Simulation summary

When hexagonal Gd3 Ge1 Na1 S7 in #173 is calculated with PBE+U, the energy of formation is -1.79 eV/atom.
We ran LDA on monoclinic Hf2 S1 Se1 Te2 in #8 (-3% biaxial strain in the (100) plane) and found that its density of states within about 0.4 eV of the Fermi level is 0.276 states/eV per atom.
We ran PBEsol on orthorhombic Ni1 Ru3 in #47 (-1% biaxial strain in the (001) plane) and found that its volume is 12.5 Å³/atom.
When rhombohedral ordered Cd0.5Zn0.5Se in #160 (+1% biaxial strain in the (0001) plane) is calculated with RPBE, the energy relative to the unstrained cell is 1.349 meV/atom and the mean in-plane stress, positive in tension is 0.794 GPa.
When rhombohedral ordered In0.5Ga0.5Se in #160 (+3.6% uniaxial strain along [11-20]) is calculated with SevenNet-l3i5+D3(BJ) (machine-learned potential), the energy relative to the unstrained cell is 4.947 meV/atom and the uniaxial stress, positive in tension is 1.624 GPa.
When Zr3HfO8 in R-3m is calculated with PBEsol, the volume is 10.8 Å³/atom.
We ran MACE-MPA-0 (machine-learned potential) on trigonal In1 O3 Sc1 in #156 and found that its lowest optical phonon at the zone centre (negative if imaginary) is 129.6 cm⁻¹.
We ran PET-OMat-S (machine-learned potential) on tetragonal Co1 Pd1 Si2 in #123 and found that its shear modulus (Hill average) is 23.85 GPa, its Young's modulus (Hill average) is 68.28 GPa, its elastic constant C11 is 206.0 GPa, its elastic constant C12 is 151.4 GPa, its elastic constant C13 is 142.3 GPa and its elastic constant C33 is 207.7 GPa.
We ran PET-MAD-S 1.6 (machine-learned potential) on rhombohedral Ru11 Ta1 in #155 and found that its energy of formation is -0.07 eV/atom.
We ran PET-MAD-S 1.6 (machine-learned potential) on Sn2CGe in Pmn21 and found that its lowest optical phonon at the zone centre (negative if imaginary) is 56.51 cm⁻¹.
We ran PBEsol on orthorhombic ordered Zr0.5Ti0.5O2 in #65 (+0.8% biaxial strain in the (100) plane) and found that its lattice constant a is 6.616 Å, its lattice constant b is 6.760 Å, its lattice constant c is 3.132 Å, its density is 4.814 g/cm³, its mean distance to the nearest neighbour is 1.990 Å and its shortest distance from Ti to its first shell of neighbours is 1.951 Å. Measurements on unstrained Zr0.5Ti0.5O2 (orthorhombic, Pbcn) find a density of 5.15 g/cm³ (theoretical density from unit cell).
When a two-dimensional (2D) nanosheet of Mo1 S2 Sn1 Te2 is calculated with PBEsol, the density of states within about 0.2 eV of the Fermi level is 0.426 states/eV per atom.